formula, case, functional, remark, result
"a-InGaZnO4 (low density, 5.24 g/cc)", "O atom (neighbours Ga at 1.85 Å (which has 4 O), Ga at 1.91 Å (5 O), Ga at 1.92 Å (4 O)), defect-free, quenched sample 2, 1 eV broadening, energy scale calibrated to ZnO's measured peak", LAK with a full core hole on r2SCAN geometries, not checked against measurements; a learned potential made the glass, X-ray absorption cross-section σ at O K-edge peak 1 of 4 1.35 Mb; O K-edge XAS intensity at the top of peak 2 of 4 (as a cross section) 1.01 Mb; O K-edge absorption cross section at the 3rd of 4 peaks 0.51 Mb; O K-edge absorption cross section at the 4th of 4 peaks 0.35 Mb
In2O3 in the amorphous phase, "O atom (of a hydroxyl; neighbours In at 2.14 Å (which has 5 O), In at 2.25 Å (6 O); H at 0.989 Å; 0.99 Å from the defect) at interstitial H (charge +1; as a hydroxyl; nearest metals In at 2.7 Å, In at 2.7 Å, In at 2.8 Å, In at 3.1 Å and In at 3.3 Å), 1 eV broadening, energy scale calibrated to ZnO's measured peak", r2SCAN with a full core hole, not checked against measurements; a learned potential made the glass; includes a lasting rearrangement of the glass, X-ray absorption cross-section σ at O K-edge peak 1 of 2 0.74 Mb; O K-edge XAS intensity at the top of peak 2 of 2 (as a cross section) 1.47 Mb
a-InGaZnO (In:Ga:Zn = 1:3:6), "O atom (neighbours Ga at 1.84 Å (which has 4 O), Ga at 1.90 Å (4 O), Zn at 2.12 Å (4 O)), defect-free, quenched sample 2, 1 eV broadening, energy scale calibrated to ZnO's measured peak", r2SCAN with a full core hole, not checked against measurements; a learned potential made the glass, absorption cross-section at the only O K-edge peak 1.36 Mb
a-InGaZnO (In:Ga:Zn = 5:1:3), "O atom (neighbours Zn at 1.94 Å (which has 4 O), In at 2.19 Å (6 O), In at 2.22 Å (6 O), In at 2.22 Å (6 O)), defect-free, quenched sample 3, 1 eV broadening, energy scale calibrated to ZnO's measured peak", r2SCAN with a full core hole, not checked against measurements; a learned potential made the glass, X-ray absorption cross-section σ at O K-edge peak 1 of 2 0.79 Mb; O K-edge XAS intensity at the top of peak 2 of 2 (as a cross section) 0.89 Mb
amorphous Ga2O3, "O atom (neighbours Ga at 1.83 Å (which has 4 O), Ga at 1.92 Å (5 O), Ga at 1.93 Å (4 O)), defect-free, quenched sample 2, 1 eV broadening, energy scale calibrated to ZnO's measured peak", LAK with a full core hole on r2SCAN geometries, not checked against measurements; a learned potential made the glass, X-ray absorption cross-section σ at O K-edge peak 1 of 4 1.16 Mb; O K-edge XAS intensity at the top of peak 2 of 4 (as a cross section) 0.82 Mb; O K-edge absorption cross section at the 3rd of 4 peaks 0.99 Mb; O K-edge absorption cross section at the 4th of 4 peaks 0.52 Mb
a-InGaZnO (In:Ga:Zn = 1:1:4), "O atom (neighbours Zn at 1.91 Å (which has 4 O), Zn at 1.93 Å (4 O), Zn at 2.02 Å (3 O), Zn at 2.14 Å (3 O); 2.83 Å from the defect) at an O vacancy (charge 0; the missing O was bonded to 4 Zn; nearest metals Zn at 1.7 Å, Zn at 1.9 Å, Zn at 1.9 Å, Zn at 3.0 Å and In at 3.4 Å), 1 eV broadening, energy scale calibrated to ZnO's measured peak", r2SCAN with half a core hole, not checked against measurements; a learned potential made the glass, X-ray absorption cross-section σ at O K-edge peak 1 of 2 1.28 Mb; O K-edge XAS intensity at the top of peak 2 of 2 (as a cross section) 0.58 Mb
a-InGaZnO (In:Ga:Zn = 2:1:2), "O atom (neighbours In at 2.12 Å (which has 5 O), In at 2.16 Å (6 O), In at 2.21 Å (6 O), In at 2.25 Å (7 O)), defect-free, quenched sample 1, 1 eV broadening, energy scale calibrated to ZnO's measured peak", LAK with a full core hole on r2SCAN geometries, not checked against measurements; a learned potential made the glass, X-ray absorption cross-section σ at O K-edge peak 1 of 3 1.28 Mb; O K-edge XAS intensity at the top of peak 2 of 3 (as a cross section) 0.67 Mb; O K-edge absorption cross section at the 3rd of 3 peaks 0.43 Mb
a-InGaZnO (In:Ga:Zn = 3:1:1), "O atom (neighbours In at 2.10 Å (which has 6 O), In at 2.12 Å (5 O), In at 2.14 Å (6 O)), defect-free, quenched sample 3, 1 eV broadening, energy scale calibrated to ZnO's measured peak", LAK with a full core hole on r2SCAN geometries, not checked against measurements; a learned potential made the glass, X-ray absorption cross-section σ at O K-edge peak 1 of 2 1.13 Mb; O K-edge XAS intensity at the top of peak 2 of 2 (as a cross section) 0.70 Mb
amorphous In-Zn oxide (In:Zn = 1:1), "O atom (neighbours In at 2.08 Å (which has 5 O), In at 2.10 Å (5 O), In at 2.21 Å (6 O), In at 2.29 Å (5 O)), defect-free, quenched sample 3, 1 eV broadening, energy scale calibrated to ZnO's measured peak", LAK with a full core hole on r2SCAN geometries, not checked against measurements; a learned potential made the glass, X-ray absorption cross-section σ at O K-edge peak 1 of 3 1.03 Mb; O K-edge XAS intensity at the top of peak 2 of 3 (as a cross section) 0.64 Mb; O K-edge absorption cross section at the 3rd of 3 peaks 0.51 Mb
a-InGaZnO (In:Ga:Zn = 2:1:1), "O atom (neighbours Ga at 1.88 Å (which has 4 O), Zn at 1.94 Å (4 O), Zn at 2.03 Å (4 O), Ga at 2.23 Å (5 O)), defect-free, quenched sample 1, 1 eV broadening, energy scale calibrated to ZnO's measured peak", r2SCAN with half a core hole, not checked against measurements; a learned potential made the glass, X-ray absorption cross-section σ at O K-edge peak 1 of 2 1.25 Mb; O K-edge XAS intensity at the top of peak 2 of 2 (as a cross section) 1.36 Mb
a-InGaZnO (In:Ga:Zn = 1:1:2), "O atom (neighbours Ga at 1.82 Å (which has 4 O), Zn at 1.89 Å (3 O), In at 2.11 Å (6 O)), defect-free, quenched sample 4, 1 eV broadening, energy scale calibrated to ZnO's measured peak", r2SCAN with half a core hole, not checked against measurements; a learned potential made the glass, X-ray absorption cross-section σ at O K-edge peak 1 of 3 0.90 Mb; O K-edge XAS intensity at the top of peak 2 of 3 (as a cross section) 0.87 Mb; O K-edge absorption cross section at the 3rd of 3 peaks 0.95 Mb
a-InGaZnO (In:Ga:Zn = 3:1:2), "mean spectrum of 8 random O atoms, defect-free, quenched sample 1, 1 eV broadening, energy scale calibrated to ZnO's measured peak", LAK with a full core hole on r2SCAN geometries, not checked against measurements; a learned potential made the glass, absorption cross-section at the only O K-edge peak 0.90 Mb
a-InGaZnO (In:Ga:Zn = 1:3:2), "O atom (neighbours Ga at 1.82 Å (which has 4 O), Zn at 1.94 Å (4 O), Zn at 1.98 Å (4 O); 2.89 Å from the defect) at an O vacancy (charge +2; the missing O was bonded to 3 Ga; nearest metals Ga at 2.3 Å, Ga at 2.6 Å, Ga at 2.8 Å, Ga at 2.8 Å and Zn at 2.9 Å), 1 eV broadening, energy scale calibrated to ZnO's measured peak", r2SCAN with a full core hole, not checked against measurements; a learned potential made the glass, X-ray absorption cross-section σ at O K-edge peak 1 of 2 1.28 Mb; O K-edge XAS intensity at the top of peak 2 of 2 (as a cross section) 0.48 Mb
a-InGaZnO (In:Ga:Zn = 4:1:1), "O atom (neighbours In at 2.06 Å (which has 6 O), In at 2.07 Å (5 O), In at 2.18 Å (6 O)), defect-free, quenched sample 1, 1 eV broadening, energy scale calibrated to ZnO's measured peak", r2SCAN with a full core hole, not checked against measurements; a learned potential made the glass, X-ray absorption cross-section σ at O K-edge peak 1 of 3 1.00 Mb; O K-edge XAS intensity at the top of peak 2 of 3 (as a cross section) 0.71 Mb; O K-edge absorption cross section at the 3rd of 3 peaks 0.53 Mb
a-In-Zn-O (cation ratio In:Zn = 1:3), "O atom (neighbours Zn at 1.91 Å (which has 4 O), Zn at 1.91 Å (4 O), Zn at 1.94 Å (4 O), Zn at 2.05 Å (5 O)), defect-free, quenched sample 4, 1 eV broadening, energy scale calibrated to ZnO's measured peak", LAK with a full core hole on r2SCAN geometries, not checked against measurements; a learned potential made the glass, X-ray absorption cross-section σ at O K-edge peak 1 of 3 0.96 Mb; O K-edge XAS intensity at the top of peak 2 of 3 (as a cross section) 1.01 Mb; O K-edge absorption cross section at the 3rd of 3 peaks 0.45 Mb
a-InGaZnO (In:Ga:Zn = 5:1:6), "O atom (neighbours Zn at 2.01 Å (which has 4 O), In at 2.14 Å (5 O), In at 2.23 Å (5 O), In at 2.32 Å (6 O)), defect-free, quenched sample 4, 1 eV broadening, energy scale calibrated to ZnO's measured peak", r2SCAN with half a core hole, not checked against measurements; a learned potential made the glass, X-ray absorption cross-section σ at O K-edge peak 1 of 2 1.00 Mb; O K-edge XAS intensity at the top of peak 2 of 2 (as a cross section) 1.26 Mb